Compound & System & Theory & Remark & Result \\
\hline
Si(100)-(2×1), with one H on each dimer atom & reaction Si-H* + Hf(MeCp)2Me(OMe) → Si-Me* + HfH(MeCp)2(OMe) (Hf(MeCp)2Me(OMe) = methoxo(methyl)bis(methylcyclopentadienyl)hafnium), 1.18 nm² cell & rev-vdW-DF2//r2SCAN+rVV10 & not checked against measurements & reaction energy to the adsorbed products, relative to the separated reactants -0.84 eV; reaction energy from the separated reactants to the separated products -0.27 eV; desorption energy of the gaseous by-product 0.57 eV \\
detachment of the CH$_2$CHCHCHCHCH ring from Ir(cyclo[CH$_2$CHCHCHCHCH])* on Ir(111), with both the ring and Ir remaining adsorbed & - & optB88-vdW//rev-vdW-DF2 & this method puts whole depositions too far uphill & energy change of the surface reaction, each species adsorbed on its own 0.19 eV \\
CHCHCHCC(ads) → CHCHCC(ads) + CH(ads) on Al$_3$Ta(110) with Al termination & - & rev-vdW-DF2 & not checked against measurements & energy change of the surface reaction, each species adsorbed on its own 0.45 eV \\
the reaction Pt(MeCp)* → Pt* + (MeCp)* on Pt(111) & - & r2SCAN+rVV10//rev-vdW-DF2 & this method puts whole depositions too far uphill & energy change of the surface reaction, each species adsorbed on its own -0.06 eV \\
dissociation of adsorbed Ru(OH) into Ru* and OH* on Ru(10-11) & - & r2SCAN+rVV10//rev-vdW-DF2 & this method puts whole depositions too far uphill & energy change of the surface reaction, each species adsorbed on its own 0.12 eV \\
reaction cyclo[CH(Si)CHCHCHCH]* → (Cp)* + Si* on Ru/Si-terminated CsCl-type RuSi(110) & - & r2SCAN+rVV10//rev-vdW-DF2 & not checked against measurements & energy change of the surface reaction, each species adsorbed on its own 0.42 eV \\
dissociation of adsorbed TiI4 into adsorbed TiI3 and I on the N/Ti-terminated TiN(100) surface & - & RPBE//rev-vdW-DF2 & this method puts whole depositions too far uphill; an adsorbed state has a lower form, perhaps behind a barrier & energy change of the surface reaction, each species adsorbed on its own -0.90 eV \\
bare W(110) slab & reaction C4H10N* → C4H9* + HN* at a full inhibitor layer of butylamine (bound by BuNH2 → C4H10N* + ½ H2; 6.1 per nm²), 1.48 nm² cell & r2SCAN+rVV10 & this method missed its lab check on layers' densities and losses; the products may lie far above their lowest places & heat of reaction at the DFT energy level (ΔE), to adsorbed products -0.35 eV \\
reaction N(CH3)2* + N2H4* → HN(CH3)2* + NH2NH* on Mo/N-terminated β-Mo2N(001) & - & optB88-vdW//rev-vdW-DF2 & not checked against measurements & energy change of the surface reaction, each species adsorbed on its own -0.62 eV \\
Cu(111) with 1.1×10¹⁴ cm⁻² I adsorbed on the terrace & etch step *Cu + *I → CuI(g) (the Cu is an adatom, and takes I from the terrace), 0.88 nm² cell & r2SCAN+rVV10 & not checked against measurements & ΔE$_r$ for forming the separated products 3.02 eV; surface reaction energy before product desorption -0.10 eV; product desorption energy 3.11 eV \\
Ti(CH$_2$)Cl$_3$(ads) → TiCl$_3$(ads) + CH$_2$(ads) on γ-TiAl(110) with Al termination & - & RPBE//rev-vdW-DF2 & this method puts whole depositions too far uphill; may include the slab's own magnetism & energy change of the surface reaction, each species adsorbed on its own -0.33 eV \\
elementary step H$_2$O* + * → OH* + H* on Rh(211) & - & r2SCAN+rVV10//rev-vdW-DF2 & not checked against measurements; the slab's lower magnetic state isn't used & energy change of the surface reaction, each species adsorbed on its own -0.58 eV \\
clean silicon (001) 2×1 surface under an equibiaxial in-plane strain of −3.0% & reaction Te (adatom) + Si (top layer) → Te (top layer) + Si (adatom) (an adatom's exchange into the top layer), 2.22 nm² cell & HSE06-D3(BJ)//r2SCAN+rVV10 & not checked against measurements & reaction energy ΔE 0.99 eV; reaction energy for forming the product at the most favorable site found 0.29 eV \\
dissociation of cyclo[CH(SiI)CHCHCHCH]* into cyclo[CH(Si)CHCHCHCH]* and I* on Sc/Si-terminated ScSi(010) (c < a < b setting) & - & rev-vdW-DF2 & not checked against measurements; the program warned about an electronic state & energy change of the surface reaction, each species adsorbed on its own -1.72 eV \\
the reaction SiCl2OCH(CH2N(CH3)2)(CH3)* → dmap* + SiCl2* on Si-terminated NiSi2(111) & dmap: 1-dimethylamino-2-propoxide & optB88-vdW//rev-vdW-DF2 & not checked against measurements & energy change of the surface reaction, each species adsorbed on its own 0.29 eV \\
bare TiSi$_2$ (C54) (001) & reaction Hf(NMe2)4 → C8H23HfN4* + H* (by C-H scission; Hf(NMe2)4 = tetrakis(dimethylamido)hafnium) at a full inhibitor layer of butanethiol (bound by BuSH → C4H9S* + H*; 5.1 per nm²), less one molecule per cell,, 1.57 nm² cell & r2SCAN+rVV10 & not checked against measurements; a product has no bond to the surface, and might desorb; the slab has a lower form & reaction energy to the adsorbed products, relative to the separated reactants 0.92 eV \\